DFT results

N12-SX run on Ga1 Mg1 Sc1 (No. 216), (1 1 0)-oriented surface, slab thickness = 9.0 Å finished: calculated band gap E_g = 0.36 eV
DFT-r2SCAN run on Au1 Cr1 Se4 (No. 10), Cr-site Nb, substituted fraction x = 1/4 (remark: doubtful) finished: substitution energy = 0.22 eV